Formula	Case	Method	Remark	Binding energy offset of the aluminum 2p3/2 photoemission peak from the substrate's own peak [eV]
amorphous Al2O3 with 7.2 F atoms/nm²	surface Al atom (bonded to F and 3 O, and to N of the adsorbate; 1.5 Å below the adsorbate-free surface's top heavy atom) beside intact adsorbed SiH3(NiPr2), areal coverage of 0.90 per square nanometer	HSE06 ΔSCF on r2SCAN+rVV10 geometries	its lab check passed, but had no case like this; one small patch, and a learned potential made the glass; the surface is metastable, as it has a lower form; a bond of the surface opens	0.72